{"compound": "CeCo4B4", "space_group": "P42/nmc", "method": "r²SCAN", "Curie–Weiss temperature [K]": 278}
{"compound": "Tl2BaNbCl8", "space_group": "P2/m", "method": "HSE06", "magnitude of the largest Nb magnetic moment within atomic spheres [μ_B]": 0.63}
{"compound": "cubic TaNi4Ir", "space_group": "F-43m", "method": "r²SCAN", "reflectivity (450 nm) [%]": 57, "reflectivity (550 nm) [%]": 59, "reflectivity (633 nm) [%]": 62, "reflectivity (650 nm) [%]": 62}
{"compound": "Sm3FeAlS7", "space_group": "P63", "method": "r²SCAN", "mean net atomic charge of Sm from Bader analysis [e]": 1.98, "mean net atomic charge of Fe from Bader analysis [e]": 1.07, "mean net atomic charge of Al from Bader analysis [e]": 2.36, "mean net atomic charge of S from Bader analysis [e]": -1.34}
{"compound": "tetragonal Cs2Mg2BiP", "space_group": "P4mm", "method": "r2SCAN shifted to the HSE06 gap + SOC", "long-wavelength refractive index": 2.73, "optical dielectric constant": 7.43, "index of refraction at 589 nm": 3.21, "static electronic birefringence": 0.079, "birefringence at 589 nm": 0.074, "energy at which direct absorption first reaches 1 per micrometre [eV]": 1.37}
{"compound": "γ′-tetracobalt nitride", "method": "r²SCAN", "ε2^inter(0.5 eV)": 58, "ε2^inter(0.75 eV)": 29, "ε2^inter(1 eV)": 39, "ε2^inter(1.25 eV)": 29, "ε2^inter(1.5 eV)": 26, "ε2^inter(2 eV)": 19}
{"compound": "trigonal Rb3CaMn2Br9", "space_group": "P-3m1", "method": "HSE06", "theoretical min. direct gap [eV]": 4.94}
{"compound": "monoclinic C8H6S2", "space_group": "P21/c", "method": "r2SCAN+rVV10 shifted to the HSE06 gap", "energy at which direct absorption first reaches 1 per micrometre [eV]": 3.39, "theoretical onset–gap separation (E_onset − E_gap) [eV]": 0.17, "energy at which direct absorption first reaches 10 per micrometre [eV]": 3.44, "α at 589 nm (direct transitions only) [per μm]": 0.00, "η_max of an ideal 0.5 μm thick solar cell (direct transitions only) [%]": 1.7}